Computed values

Formula & Case & Functional & Remark & Result \\
\hline
Co substituting for Al at the coincidence interface of Al-terminated θ-CuAl2(001) with two sheets of graphene & one solute atom per 1.08 nm², matched at 3:20 surface cells, rotated by 15°, graphene strained by 3.5% and -0.4% & rev-vdW-DF2 & the same calculation in r2SCAN missed its lab check; an idealized interface, with no sites tried inside the graphene & ΔW$_{sep}$ per solute atom (Rice-Wang), solute on the CuAl$_{2}$ fracture surface, negative for embrittlement -0.08 eV \\
substitutional Mn on the Ni sublattice at the Σ9 (221)/[1-10] STGB in CsCl-type NiAl & one solute atom per 0.74 nm² & DFT (r2SCAN) & not checked against measurements; the cut leaves faces that lie above the crystal's plain ones & Rice-Wang change in work of separation per solute atom, solute at its most stable site on either fracture surface (negative if embrittling) -0.59 eV; change in the Griffith work of interfacial separation due to the solute (most stable site on either fracture surface) -0.13 J/m2; free surface segregation energy E$_{seg}$ (bulk NiAl substitutional reference, solute in its lowest-energy site on either fracture surface, exothermic negative) -1.16 eV \\
hcp Ru (21-31) twin boundary, Zn segregant & one solute atom per 0.93 nm² & RPBE & only its sign in r2SCAN was checked against measurements & Rice-Wang change in work of separation per solute atom, solute at its most stable site on either fracture surface (negative if embrittling) -1.24 eV \\
Mn substituting for Si at the (101) twin boundary in C54 TiSi2 & one solute atom per 0.80 nm², with a the shortest axis and c the longest & DFT (r2SCAN) & not checked against measurements; the host has moments that may be an artifact & Rice-Wang strengthening energy per solute atom (positive = strengthening, negative = embrittling), solute left at its as-cleaved site -0.60 eV; ΔW$_{sep}$ (solute at its as-cleaved surface site) -0.12 J/m2; free-surface segregation energy ΔE$_{seg}$^FS in TiSi$_{2}$, relative to the solute on a substitutional bulk site, with the solute where cleavage leaves it (negative = segregation favored) -1.38 eV \\
interfacial Mn in the Rh(111)/SiO$_{2}$(0001) coincidence interface (crystalline SiO$_{2}$, α-quartz structure, O-terminated) & one solute atom per 0.81 nm², matched at 13:4 surface cells, rotated by 13.9°, SiO2 strained by -1.5% and -1.5% & DFT (r2SCAN) & this method missed its lab check; an idealized interface, with no sites tried inside the SiO2; the host has moments that may be an artifact; the fracture surfaces are metastable; the bare oxygen-rich face may have a lower form & Rice-Wang change in work of separation per solute atom, solute on the Rh fracture surface (negative if embrittling) 0.81 eV; Δ(2γ_int), solute on the Rh fracture surface 0.16 J/m2 \\
Cl at the Σ9 symmetric tilt boundary with GB plane (221) and tilt axis [1-10] in bcc W & one solute atom per 0.90 nm² & DFT (r2SCAN) & only its sign was checked against measurements & Rice-Wang strengthening energy per solute atom (positive = strengthening, negative = embrittling), solute left at its as-cleaved site -3.76 eV; ΔW$_{sep}$ (solute at its as-cleaved surface site) -0.67 J/m2 \\
Pt at the Σ9 symmetric tilt boundary with GB plane (221) and tilt axis [1-10] in bcc Mo & one solute atom per 0.89 nm² & DFT (r2SCAN) & only its sign was checked against measurements & Rice-Wang change in work of separation per solute atom, solute at its most stable site on either fracture surface (negative if embrittling) 0.03 eV; change in the Griffith work of interfacial separation due to the solute (most stable site on either fracture surface) 0.01 J/m2 \\
Mn substituting for Al at the coincidence θ-CuAl$_{2}$–TaN interface (Al-terminated CuAl$_{2}$(001), Ta-terminated WC-type TaN(0001)) & one solute atom per 1.08 nm², matched at 3:15 surface cells, rotated by 15°, TaN strained by 0.1% and -3.7% & DFT (r2SCAN) & this method missed its lab check; an idealized interface, with no sites tried inside the TaN; the fracture surfaces are metastable; the host has moments that may be an artifact; the conductor would break within itself first & ΔW$_{sep}$ per solute atom (Rice-Wang), solute on the CuAl$_{2}$ fracture surface, negative for embrittlement -0.69 eV; change in work of separation per unit area, solute on the CuAl$_{2}$ fracture surface -0.10 J/m2 \\
Zn at the coincidence interface of Rh(111) with Al-terminated α-Al2O3(0001) & one solute atom per 0.75 nm², matched at 3:1 surface cells, rotated by 30°, Al2O3 strained by -2.2% and -2.2% & DFT-PBEsol & the same calculation in r2SCAN missed its lab check; an idealized interface, with no sites tried inside the Al2O3; the cell's two interfaces act on each other across the thin layer & Rice-Wang change in work of separation per solute atom, solute on the Rh fracture surface (negative if embrittling) -0.34 eV \\
substitutional Mg on the Sc site at the Σ5 (310)[001] symmetric tilt grain boundary in L1₂-ordered Al$_{3}$Sc & one solute atom per 1.06 nm² & DFT-PBEsol & not checked against measurements & Rice-Wang change in work of separation per solute atom, solute at its most stable site on either fracture surface (negative if embrittling) -0.48 eV \\
interfacial Co in the Rh(111)/N-TaN(0001) coincidence interface (N-terminated TaN, WC structure type) & one solute atom per 1.00 nm², matched at 16:13 surface cells, rotated by 13.9°, TaN strained by 1.5% and 1.5% & DFT (r2SCAN) & this method missed its lab check; an idealized interface, with no sites tried inside the TaN; the host has moments that may be an artifact; the fracture surfaces are metastable & ΔW$_{sep}$ per solute atom (Rice-Wang), solute on the TaN fracture surface, negative for embrittlement 0.15 eV; change in work of separation per unit area, solute on the TaN fracture surface 0.02 J/m2 \\
Co-doped Rh(111)/bilayer graphene coincidence interface & one solute atom per 0.81 nm², matched at 13:16 surface cells, rotated by 13.9°, graphene strained by -1.6% and -1.6% & RPBE+D4 & the same calculation in r2SCAN missed its lab check; an idealized interface, with no sites tried inside the graphene; its dispersion energy is unsure; its electronic state is unsure & Rice-Wang change in work of separation per solute atom, solute on the Rh fracture surface (negative if embrittling) -0.02 eV \\
interstitial N at the coincidence interface of NiAl(110) with N-terminated wurtzite AlN(000-1) & one solute atom per 0.93 nm², matched at 8:11 surface cells, rotated by 12.4°, AlN strained by 3.7% and -2.7% & RPBE & the same calculation in r2SCAN missed its lab check; an idealized interface, with no sites tried inside the AlN; on the faces it's nearly two separate defects; the conductor would break within itself first & ΔW$_{sep}$ per solute atom (Rice-Wang), solute on the NiAl fracture surface, negative for embrittlement 0.02 eV \\
Ti replacing Al at the coincidence-site interface joining the (110) face of NiAl to a graphene bilayer & one solute atom per 1.04 nm², matched at 9:20 surface cells, rotated by 30°, graphene strained by 0.8% and -1.2% & rev-vdW-DF2 & the same calculation in r2SCAN missed its lab check; an idealized interface, with no sites tried inside the graphene & ΔW$_{sep}$ per solute atom (Rice-Wang), solute on the NiAl fracture surface, negative for embrittlement 0.00 eV \\
interstitial boron at the coincidence interface joining Si-terminated NiSi$_{2}$(111) and Ta-terminated WC-type TaN(0001) & one solute atom per 0.88 nm², matched at 7:12 surface cells, rotated by 10.9°, TaN strained by -1% and -1% & RPBE & the same calculation in r2SCAN missed its lab check; an idealized interface, with no sites tried inside the TaN; the fracture surfaces are metastable; the conductor would break within itself first; a host atom has crossed to the other face & ΔW$_{sep}$ per solute atom (Rice-Wang), solute on the TaN fracture surface, negative for embrittlement -0.76 eV \\
interfacial Mg in the Mo(110)/N-TaN(0001) coincidence interface (N-terminated TaN, WC structure type) & one solute atom per 1.05 nm², matched at 15:14 surface cells, rotated by 0.4°, TaN strained by 1.4% and -0.7% & DFT-PBEsol & the same calculation in r2SCAN missed its lab check; an idealized interface, with no sites tried inside the TaN; the fracture surfaces are metastable & Rice-Wang change in work of separation per solute atom, solute on the Mo fracture surface (negative if embrittling) -0.93 eV \\
bismuth at the [1-10] tilt Σ11 (332) symmetric coincidence-site-lattice grain boundary in FCC Cu & one solute atom per 1.20 nm² & DFT (r2SCAN) & only its sign was checked against measurements & Rice-Wang strengthening energy per solute atom (positive = strengthening, negative = embrittling), solute left at its as-cleaved site -1.53 eV; ΔW$_{sep}$ (solute at its as-cleaved surface site) -0.20 J/m2 \\
Ru in place of W at the WSi$_{2}$(110) (tetragonal) / TiN(111) (Ti-terminated) coincidence interface & one solute atom per 0.71 nm², matched at 4:9 surface cells, rotated by 0.2°, TiN strained by 1.2% and 0.4% & DFT (r2SCAN) & this method missed its lab check; an idealized interface, with no sites tried inside the TiN; the conductor would break within itself first & ΔW$_{sep}$ per solute atom (Rice-Wang), solute on the TiN fracture surface, negative for embrittlement 2.27 eV; change in work of separation per unit area, solute on the TiN fracture surface 0.51 J/m2 \\
interstitial Al at the Σ5 (310)[001] symmetric tilt grain boundary in rock-salt TiN & one solute atom per 0.57 nm² & RPBE & not checked against measurements & Rice-Wang change in work of separation per solute atom, solute at its most stable site on either fracture surface (negative if embrittling) -1.54 eV \\
P atom replacing Si at the coincident-lattice interface between tetragonal WSi$_{2}$(110) and the Si-terminated (111) face of 3C-SiC & one solute atom per 0.71 nm², matched at 4:9 surface cells, rotated by 0.2°, SiC strained by -1.7% and -2.5% & DFT (r2SCAN) & this method missed its lab check; an idealized interface, with no sites tried inside the SiC & ΔW$_{sep}$ per solute atom (Rice-Wang), solute on the WSi$_{2}$ fracture surface, negative for embrittlement 0.51 eV; change in work of separation per unit area, solute on the WSi$_{2}$ fracture surface 0.12 J/m2 \\
W-site Cu at the commensurate WSi$_{2}$(110)/TaN(0001) heterointerface, with tetragonal WSi$_{2}$ and Ta-terminated TaN of WC type & one solute atom per 0.71 nm², matched at 4:9 surface cells, rotated by 0.2°, TaN strained by 3.1% and 2.3% & DFT-PBEsol & the same calculation in r2SCAN missed its lab check; an idealized interface, with no sites tried inside the TaN; the conductor would break within itself first & ΔW$_{sep}$ per solute atom (Rice-Wang), solute on the WSi$_{2}$ fracture surface, negative for embrittlement -0.71 eV \\
Al substituting for Si at the (111) twin boundary in MnP-type NiSi & one solute atom per 1.14 nm² & DFT-PBEsol & not checked against measurements; the cut leaves faces that lie above the crystal's plain ones & Rice-Wang change in work of separation per solute atom, solute at its most stable site on either fracture surface (negative if embrittling) -0.28 eV \\
Ag at the coincidence interface of Cu(111) with Mo(110) & one solute atom per 1.11 nm², matched at 10:8 surface cells, rotated by 5.3°, Mo strained by 0.3% and -1.7% & DFT (r2SCAN) & this method missed its lab check; an idealized interface, with no sites tried inside the Mo; the conductor would break within itself first & Rice-Wang change in work of separation per solute atom, solute on the Cu fracture surface (negative if embrittling) -0.52 eV; Δ(2γ_int), solute on the Cu fracture surface -0.08 J/m2 \\
interstitial B at the (211) twin boundary in C11b MoSi2 & one solute atom per 0.85 nm² & DFT (r2SCAN) & not checked against measurements & Rice-Wang change in work of separation per solute atom, solute at its most stable site on either fracture surface (negative if embrittling) -0.79 eV; change in the Griffith work of interfacial separation due to the solute (most stable site on either fracture surface) -0.15 J/m2; free-surface segregation energy ΔE$_{seg}$^FS in MoSi$_{2}$, relative to the solute on an interstitial bulk site, for the most stable site on either fracture surface (negative = segregation favored) -2.00 eV \\